| formula | symmetry | functional | remark | result |
|---|---|---|---|---|
| LuYPtAg | F-43m | r2SCAN | - | integrated solar absorptance A_sol of an optically flat surface 36 %; localised surface plasmon Q factor (−ε1/ε2) for 633 nm light 1.55; optical reflectivity at a wavelength of 633 nm 67 %; daylight transmittance at a film thickness of 10 nm 64 % |
| TaO2(OCN) | P2_1, #4 | r²SCAN+rVV10 | without LO-TO splitting | ω_max(Γ) 2352 cm-1 |
| Cs2Cd(SeO3)2 | R-3m, #166 | HSE06 | - | electronic dielectric constant 2.98; min. optical phonon freq. (Γ point) 59 cm-1; highest Γ-point phonon frequency including LO–TO splitting 832 cm-1 |
| K2TlAsOS2 | Cm, #8 | r2SCAN | - | mean atomic volume 27.3 A^3/atom |